First-principles data

r2SCAN meta-GGA run on Y4AlN3 (space group P63/mmc), (0001) surface, ending in Y over N finished: work function Φ = 4.3 eV
r2SCAN meta-GGA run on C2 Ti1 V2 (space group Immm), (103)-oriented surface, V-terminated, with TiC2 beneath finished: work function Φ = 4.2 eV
r2SCAN meta-GGA run on Sc3O (space group P63/mcm), (10-10) surface, ending in Sc over ScO finished: work function Φ = 3.5 eV
r2SCAN meta-GGA run on TiCuSi2 (space group P4/nmm), (100) surface, ending in TiCuSi2 over TiCuSi2 finished: work function Φ = 4.6 eV
r²SCAN+rVV10 run on N1 Sb1 Zn1 (space group Cm), (001)-oriented surface, N-terminated, with N and Sb beneath finished: work function Φ = 4.7 eV
r2SCAN meta-GGA run on monoclinic 6H-perovskite Ba3CaIr2O9, (001)-oriented surface, terminated by a half-occupied layer of BaO3, with Ir, BaO3, Ca, BaO3, Ir, BaO3 and Ir beneath finished: work function Φ = 3.9 eV
r2SCAN meta-GGA run on CuAl2-type FeSn2, (110)-oriented surface, terminated by a half-occupied layer of Sn, with Sn beneath finished: work function Φ = 4.5 eV
r2SCAN meta-GGA run on NpPd2Si2 (space group I4/mmm), (101) surface, ending in Pd over Si finished: work function Φ = 4.8 eV